{"compound": "Sm3Tl5", "space_group": "Cmcm", "method": "DFT-PBEsol", "f-electron excitation energy to the unoccupied bands in the Hubbard-I approximation [eV]": 5.7}
{"compound": "CsFeF4", "space_group": "P4/mmm", "method": "r2SCAN+U fit to orders", "magnon bandwidth W from a fit to the energies of magnetic configurations [meV]": 42, "Weiss temperature θ from a fit to spin-configuration energies [K]": -424, "magnon speed from a fit to the energies of magnetic configurations [km/s]": 17.5, "expt.": "CsFeF4 (α): Curie-Weiss temperature -390 K (high-temperature fit)"}
{"compound": "TiTcO4", "space_group": "I41md", "method": "DFT-r2SCAN", "net magnetic moment μ [μB per atom]": 0.00}
{"compound": "V2GaB", "space_group": "Cmcm", "method": "DFT-r2SCAN", "E_form [eV/atom]": -0.46}
{"compound": "SnGeTe2", "space_group": "Pm", "method": "r2SCAN+rVV10", "net magnetic moment μ [μB per atom]": 0.00}
{"compound": "CsCoO2", "space_group": "P4/nmm", "method": "r2SCAN+U", "atomic volume [Å3/atom]": 17.5}
{"compound": "Mn2FeOF5", "space_group": "Cm", "method": "r2SCAN+rVV10", "net magnetic moment μ [μB per atom]": 0.56}
{"compound": "Sr2NiPoO6", "space_group": "Fm-3m", "method": "DFT-HSE06", "Heyd–Scuseria–Ernzerhof (HSE06) energy gap E_g [eV]": 0.68}
{"compound": "Li8Bi2PdO10", "space_group": "C2/m", "method": "DFT-HSE06", "calculated lowest direct bandgap [eV]": 2.65}
{"compound": "Cs4CuAuSb2", "space_group": "C2/m", "method": "r2SCAN+rVV10", "E_form [eV/atom]": -0.52}
{"compound": "BaSrCuO3", "space_group": "Imm2", "method": "DFT-r2SCAN", "calculated electronic band gap [eV]": 1.09}
{"compound": "BaRuOsO6", "space_group": "P312", "method": "DFT-r2SCAN", "calculated lowest direct bandgap [eV]": 0.38}
{"compound": "K2Fe3As4", "space_group": "Ibam", "method": "DFT-r2SCAN", "E_form [eV/atom]": -0.30}
{"compound": "OsGa2", "space_group": "Fddd", "method": "DFT-r2SCAN", "calculated electronic band gap [eV]": 0.91}
{"compound": "CoPd5P", "space_group": "P4/mmm", "method": "DFT-r2SCAN", "density [g cm⁻³]": 10.09, "E_compound − E_competing phases [meV per atom]": 16, "cohesive energy E_c [eV/atom]": 4.39, "density of states at the Fermi level [per eV per atom]": 0.28}
{"compound": "Na3Cr2MoO6", "space_group": "C2/m", "method": "DFT-r2SCAN", "remark": "the magnetic order is undecided", "maximum on-site magnetic moment [μB]": 2.38, "μ_0M_s [T]": 0.28, "energy gain of the FM state over the most stable alternative spin configuration [meV per magnetic atom]": -140}
{"compound": "rock-salt RbH", "space_group": "Fm-3m", "method": "r2SCAN+rVV10", "E_form [eV/atom]": -0.28, "expt.": "formation enthalpy -52.3 kJ/mol (single crystal, 298 K)"}
{"compound": "LuTaN2", "space_group": "R3m", "method": "DFT-r2SCAN", "density [g cm⁻³]": 13.60, "cohesive energy E_c [eV/atom]": 7.07}
{"compound": "InCr5S8", "space_group": "Cm", "method": "DFT-r2SCAN", "net magnetic moment μ [μB per atom]": 0.00}
{"compound": "NaMnO2", "space_group": "P21/c", "method": "r2SCAN+U", "E_form [eV/atom]": -2.02}
{"compound": "PaN2", "space_group": "C2/c", "method": "DFT-r2SCAN", "maximum on-site magnetic moment [μB]": 0.36, "μ_0M_s [T]": 0.21, "absolute spin polarisation at the Fermi level [%]": 12, "energy gain of the FM state over the most stable alternative spin configuration [meV per magnetic atom]": 7}
{"compound": "LiHg2TiF6", "space_group": "C2", "method": "r2SCAN+U", "density [g cm⁻³]": 5.80, "E_compound − E_competing phases [meV per atom]": 12, "density of states at the Fermi level [per eV per atom]": 0.04}
{"compound": "FeRe2O8", "space_group": "P21", "method": "r2SCAN+U", "calculated lowest direct bandgap [eV]": 2.15}
{"compound": "UAsP", "space_group": "P4/nmm", "method": "DFT-r2SCAN", "maximum on-site magnetic moment [μB]": 1.71, "μ_0M_s [T]": 0.00, "absolute spin polarisation at the Fermi level [%]": 0.0, "energy gain of the FM state over the most stable alternative spin configuration [meV per magnetic atom]": -39.4}
{"compound": "TlBiO2", "space_group": "Pmc21", "method": "r2SCAN+rVV10", "calculated electronic band gap [eV]": 2.06}
{"compound": "PbBr3", "space_group": "Pm-3m", "method": "r2SCAN+rVV10", "density [g cm⁻³]": 4.19, "E_compound − E_competing phases [meV per atom]": 270, "cohesive energy E_c [eV/atom]": 2.41, "density of states at the Fermi level [per eV per atom]": 0.35}
{"compound": "Ag4SiO4", "space_group": "I-4m2", "method": "DFT-HSE06", "calculated electronic band gap [eV]": 2.02}
{"compound": "La2CuSbS5", "space_group": "Ima2", "method": "DFT-PBE", "net magnetic moment μ [μB per atom]": 0.00}
{"compound": "Cs2Te", "space_group": "P-62m", "method": "DFT-HSE06", "calculated electronic band gap [eV]": 2.31, "expt.": "Cs2Te (Pnma): band gap 3.3 eV"}
{"compound": "B2CN2", "space_group": "R3m", "method": "DFT-r2SCAN", "atomic volume [Å3/atom]": 5.8}
{"compound": "InAs", "space_group": "R3m", "method": "DFT-PBE", "density [g cm⁻³]": 6.45, "E_compound − E_competing phases [meV per atom]": 204, "cohesive energy E_c [eV/atom]": 2.68, "density of states at the Fermi level [per eV per atom]": 0.59, "expt.": "InAs (F-43m): density 5.5 g/cm³ (solid at its melting point), cohesive energy 3.1 eV per atom (298 K)"}
{"compound": "CrIr3B", "space_group": "P63/mmc", "method": "DFT-r2SCAN", "E_form [eV/atom]": -0.01}